According to r2SCAN-D4/SMD//B3LYP-D4, the oxidation of the Ge–Si linkage in the SiGe model compound Ge(SiH3)(OH)2–SiH3 with AcOOH in H2O (1 M etchant, +3 explicit H2O, multi-step oxidation) (remark: this method missed its lab check) has a Gibbs free energy of the product complex relative to the separated reactants at 25 °C of -434.9 kJ mol⁻¹. At the rev-vdW-DF2//r2SCAN+rVV10 level, tricarbonyl(1,3-cyclohexadiene)ruthenium adsorbed on a full inhibitor layer of acetylacetone (enol) (bound by Hacac + NH2* → C5H7O2* + NH3; 3.4 per nm²) on amorphous Si3N4 with 4.3 NH2 and 4.3 NH per 100 Å² of surface (in-plane cell area 1.16 nm²) (remark: not checked against measurements; one patch of a glass that a learned potential made; the slab has a lower form) shows a molecular adsorption energy (negative if bound) of -0.55 eV. At the harmonic transition-state theory on rev-vdW-DF2 level, the conversion of adsorbed CH2C(C)C(C)CH2O and adsorbed oxygen into adsorbed CH2C(C)C(C)CHO and adsorbed OH on Ru(0001) (remark: this method missed its lab check on barriers) shows a log10 of the forward rate constant in s⁻¹ at 200 °C, per site at unit coverages of -4.3, a log10 of the forward rate constant in s⁻¹ at 300 °C, per site at unit coverages of -1.2, a log10 of the forward rate constant in s⁻¹ at 400 °C, per site at unit coverages of 1.0 and a lg(k_rev/s⁻¹) at 300 °C, site-normalised, unit coverages of 1.8. According to r2SCAN on r2SCAN+rVV10 geometries, a C atom (in C4H9S; bonded to 2 H and 2 C; one of 2 alike) of reacted BuSH (split into C4H9S (on W) and H (on W)) on pristine tungsten (110) substrate (coverage = 0.88/nm2) (remark: other products may be lower) has a Bader charge on C in the ground state of 0.03 e, a Bader charge of C with the core hole (hole charge included) of -1.08 e, a core-hole-induced increase in the adsorbate's Bader electron count (overestimates CT) of 0.43 and a range of initial-state C 1s core-level shifts among like atoms (max − min) of 0.19 eV. According to HISS, an O vacancy with added Cl near the interface of amorphous Al2O3 on amorphous InGaZnO4 (0.4 Å into the amorphous Al2O3 from interface 2) (remark: one site in one model; not checked against measurements) has a chlorine binding energy (positive when bound, relative to the free atom) for a charge-conserving reaction at q = +1 of 3.15 eV. According to r2SCAN meta-GGA, the recoil ejection of Cl from the surface of Cl-Si(100)(2×1) with one Si-Cl bond on each dimer atom (kick 25° from the outward normal at a random open azimuth to the Cl atom, which has 1 Cl-Si bond to the surface and is outermost, 1.18 nm² cell at 0 K) (remark: this method missed its lab check on differences between elements' cohesive energies) has an unrelaxed removal energy of neutral Cl (all atoms fixed) of 4.06 eV. According to HSE06 on r2SCAN+rVV10 geometries, Ca-substituted Pbca HfO2 (antipolar orthorhombic), Ca/(all cations) = 9.38%, compensating O vacancy site fraction = 4.69% (unstressed, disorder represented by a single Hf29Ca3O61 quasirandom cell) (remark: not checked against measurements) has a calculated energy band gap (counting any defect levels) of 5.72 eV. At the r2SCAN+rVV10 level, Zn/Ta co-doped rocksalt AlN with 4.17% Zn and 2.08% Ta on the cation sites (unstressed, disorder represented by a single Al45Zn2TaN48 quasirandom cell) shows an ECN of Al of 5.9, an average length of bonds to Al of 2.023 Å, an ECN of Ta of 6.0, an average length of bonds to Ta of 2.057 Å, an ECN of Zn of 6.0 and an average length of bonds to Zn of 2.126 Å. According to ωB97M-V//ωB97X-D3(BJ), the gas-phase dissociative electron attachment e⁻ + CrCp → Cr⁻ + Cp (remark: not checked against measurements) has a 0 K thermochemical threshold energy of 1.94 eV. At the r2SCAN meta-GGA level, a native N interstitial in GaN (charge 0, Cs symmetry, atom: the defect's N, with 1 N and 2 Ga as neighbours) shows a largest eigenvalue of the on-site force-constant matrix (all other atoms held fixed) of 43.9 eV/Å², a second-largest eigenvalue of the single-atom Hessian (all other atoms frozen) of 23.5 eV/Å² and a smallest eigenvalue of the on-site force-constant matrix with all other atoms held fixed of 6.80 eV/Å². At the RPBE//rev-vdW-DF2 level, the reaction CH3CHC(C)O* → CH2CHC(C)O* + H* on Mo(321) shows an intrinsic activation energy of the surface step, from the adsorbed reactant of 0.48 eV. At the r2SCAN+rVV10 level, HfO2 in the tetragonal P42/nmc structure with Ni replacing 9.38% of the cations, charge-balanced by vacancies on 4.69% of the O sites (unstressed, disorder represented by a single Hf29Ni3O61 quasirandom cell) (remark: this method missed its lab check; the tetragonal cell is distorted, and is tetragonal only on average) shows an energy referenced to the polar Pca21 structure of -17.5 meV per formula unit.